## Sc2TeS2 (space group Immm, no. 71), fluorine dopant on a tellurium site
DD-RSH-CAM results
remark: further charges may be stable
transition level above valence band (+1/0): 1.74 eV
transition level below conduction band (+1/0): 0.03 eV

## C5H10N7NaO2(0 1 0) surface (space group P-1, no. 2), top layer H, then O, from the bulk band edges
HSE06 results
electron affinity: 1.19 eV

## CaC2O4 (space group Pmna), C vacancy, site 4h at 0 0.43 0.93
r²SCAN with HSE06 band edges results
zero phonon line (electron capture at charge +1): 3.78 eV
relaxation energy (electron capture at charge +1): 1.60 eV
mean phonon energy (electron capture at charge +1): 104 meV
lower bound on the Huang Rhys factor (electron capture at charge +1): 15.5
classical barrier to nonradiative capture (electron capture at charge +1): 0.74 eV
emission peak if radiative (electron capture at charge +1): 2.17 eV

## K2NiF4-type rubidium tetrachlorocadmate(1 1 0) surface, top layer a half-occupied layer of Cl, then Rb2CdCl2, from the bulk band edges
HSE06 results
ionization potential: 8.01 eV

## NiPd5(0 0 1) surface (space group P4/mmm, no. 123), top layer Pd, then Pd, Pd and Ni and, on the other side, top layer Pd, then Pd and Ni
r²SCAN results
mean surface energy: 1.72 J/m²
mean tensile surface stress averaged over directions: 2.0 N/m

## L12 Cu3Ag, Al as a dilute alloying solute
r²SCAN results
remark: it replaces Ag; with a chemical potential of 0.0 eV for the replaced atom
heat of solution from its element: -1.03 eV

## zinc-blende ZnS (space group F-43m, no. 216), carbon dopant on a sulfur site
r²SCAN with HSE06 band edges results
zero phonon line (hole capture at charge -2): 2.04 eV
relaxation energy (hole capture at charge -2): 0.41 eV
mean phonon energy (hole capture at charge -2): 35 meV
lower bound on the Huang Rhys factor (hole capture at charge -2): 11.7
classical barrier to nonradiative capture (hole capture at charge -2): 1.63 eV
emission peak if radiative (hole capture at charge -2): 1.63 eV

## monoclinic hafnium oxide (space group P21/c, no. 14), vacancy–fluorine complex (V_Hf–F_O)
r²SCAN results
remark: the host may rearrange around F_O–v_Hf(-1)
transition level above valence band (-1/-3): 0.97 eV